DFT results

## BaSr<sub>2</sub>Cu intermetallic [R3m], Hf at the Sr position (Hf<sub>Sr</sub>) (site 1 of 2), 1-in-14 replacement
PET-MAD-S 1.6 (machine-learned potential) results
energy of substitution: 1.60 eV

## chalcopyrite copper aluminum disulfide, Pb at the Al position (Pb<sub>Al</sub>), 1-in-8 replacement
LDA results
remark: doubtful: it includes the strain energy of another functional's geometry
energy of substitution: 3.16 eV

## rock-salt lead selenide, Pd at the Pb position (Pd<sub>Pb</sub>), 1-in-16 replacement
r²SCAN+rVV10 results
energy of substitution: 2.24 eV

## TaRuRhGa intermetallic [I-4m2], Ge at the Ga position (Ge<sub>Ga</sub>), 1-in-8 replacement
BEEF-vdW results
remark: doubtful: it includes the strain energy of another functional's geometry
energy of substitution: 0.50 eV

## stannite-type CZTSe, Ag at the Cu position (Ag<sub>Cu</sub>), 1-in-8 replacement
MACE-MPA-0 (machine-learned potential) results
energy of substitution: 0.24 eV

## Pt<sub>3</sub>Al intermetallic [P4/mbm], Rh at the Al position (Rh<sub>Al</sub>), 1-in-8 replacement
PET-OMat-S (machine-learned potential) results
energy of substitution: 3.41 eV

## Cd<sub>2</sub>ZnSSe<sub>2</sub> [Cmc2<sub>1</sub>], Mg at the Zn position (Mg<sub>Zn</sub>), 1-in-6 replacement
PBEsol results
energy of substitution: -1.14 eV

## TiPt<sub>2</sub>S<sub>5</sub>Se [P3m1], I at the Se position (I<sub>Se</sub>), 1-in-4 replacement
r²SCAN+D3(BJ) results
energy of substitution: 0.19 eV

## TiNi<sub>3</sub>Si<sub>8</sub> (titanium nickel silicide) [C2/m], Sb at the Si position (Sb<sub>Si</sub>) (site 2 of 4), 1-in-24 replacement
PBEsol results
energy of substitution: 1.88 eV

## IrGe<sub>4</sub> (iridium germanide) [P3<sub>1</sub>21], Sb at the Ir position (Sb<sub>Ir</sub>), 1-in-6 replacement
optB88-vdW results
remark: doubtful: it includes the strain energy of another functional's geometry
energy of substitution: 2.92 eV

## La8SnBi4Te3 [R-3m], In substituting for Bi (site 1 of 2), 1 in 8
PBEsol results
energy of substitution: 1.57 eV

## TiIrAu intermetallic [C2/m], Ni at the Ir position (Ni<sub>Ir</sub>), 1-in-12 replacement
r2SCAN results
energy of substitution: 0.39 eV

## 1T-zirconium ditelluride [P-3m1], Sn at the Zr position (Sn<sub>Zr</sub>), 1-in-9 replacement
r²SCAN+rVV10 results
energy of substitution: 3.19 eV

## VMoMnFeAl [R3m], In substituting for Al, 1 in 7
PBEsol results
energy of substitution: 1.85 eV

## In6GaAs7 [Cm], Sn substituting for In (site 6 of 6), 1 in 18
SevenNet-l3i5+D3(BJ) (machine-learned potential) results
energy of substitution: 0.58 eV

## Ba3GaO5 [I4/mcm], N substituting for O (14-fold site), 1 in 20
HSE06 results
remark: doubtful: it includes the strain energy of another functional's geometry
energy of substitution: 5.12 eV

## PbTi<sub>3</sub>O<sub>7</sub> (lead titanium oxide) [P2<sub>1</sub>/m], Sb at the Ti position (Sb<sub>Ti</sub>) (site 3 of 3), 1-in-12 replacement
HSE06 results
energy of substitution: 7.28 eV

## CaNbO<sub>3</sub> (calcium niobium oxide) [R3c], Fe at the Ca position (Fe<sub>Ca</sub>), 1-in-6 replacement
r2SCAN results
remark: doubtful: the run may have ended in a false, metastable or unconverged electronic or spin state
energy of substitution: 4.97 eV

## squaric acid (C<sub>2</sub>HO<sub>2</sub>), N at the O position (N<sub>O</sub>) (site 4 of 4), 1-in-16 replacement
r²SCAN+D3(BJ) results
energy of substitution: 3.76 eV

## Ag<sub>3</sub>PSe<sub>4</sub> [Pmn2<sub>1</sub>], Al at the P position (Al<sub>P</sub>), 1-in-4 replacement
TM results
remark: doubtful: it includes the strain energy of another functional's geometry
energy of substitution: -0.97 eV

## C15 UIr<sub>2</sub>, Zr at the U position (Zr<sub>U</sub>), 1-in-8 replacement
r2SCAN results
remark: doubtful: it includes the strain energy of another functional's geometry
energy of substitution: -0.08 eV

## In<sub>8</sub>PAs<sub>7</sub> [Pmm2], Si at the As position (Si<sub>As</sub>) (site 5 of 5), 1-in-14 replacement
HSE06 results
remark: doubtful: it includes the strain energy of another functional's geometry
energy of substitution: 2.03 eV

## MgIrPtZn intermetallic [F-43m], Pd at the Pt position (Pd<sub>Pt</sub>), 1-in-8 replacement
BEEF-vdW results
energy of substitution: 0.15 eV

## chalcopyrite silver aluminum sulfide, Ta at the Ag position (Ta<sub>Ag</sub>), 1-in-10 replacement
PBEsol results
energy of substitution: 3.44 eV

## In<sub>2</sub>AlBP<sub>4</sub> [Amm2], Ga at the Al position (Ga<sub>Al</sub>), 1-in-4 replacement
HSE06 results
remark: doubtful: it includes the strain energy of another functional's geometry
energy of substitution: 0.46 eV

## AgCuHgSiS<sub>4</sub> [I-4], Cl at the S position (Cl<sub>S</sub>), 1-in-16 replacement
r²SCAN+D3(BJ) results
remark: doubtful: it includes the strain energy of another functional's geometry
energy of substitution: 0.50 eV

## Cd6S4SeTe [R3], Al substituting for Cd (next to 3 S and 1 Se), 1 in 12
rMS-RPBEl results
energy of substitution: 0.35 eV

## Mg<sub>3</sub>CdS<sub>4</sub> (magnesium cadmium sulfide) [P-43m], Se at the S position (Se<sub>S</sub>), 1-in-16 replacement
SOGGA11 results
energy of substitution: 0.14 eV

## LaAuCu4 [F-43m], Ag substituting for Au, 1 in 4
PBEsol results
energy of substitution: 0.61 eV

## cubic antiperovskite Ba<sub>3</sub>SnO, Cl at the O position (Cl<sub>O</sub>), 1-in-8 replacement
r²SCAN+rVV10 results
remark: doubtful: it includes the strain energy of another functional's geometry
energy of substitution: 2.40 eV

## Y<sub>4</sub>Rh<sub>3</sub>Pt intermetallic [P4/mmm], Al at the Pt position (Al<sub>Pt</sub>), 1-in-4 replacement
r2SCAN results
energy of substitution: 1.98 eV

## SrCu intermetallic [P6<sub>3</sub>/mmc], Pd at the Cu position (Pd<sub>Cu</sub>) (site 2 of 2), 1-in-16 replacement
r²SCAN+rVV10 results
energy of substitution: -1.05 eV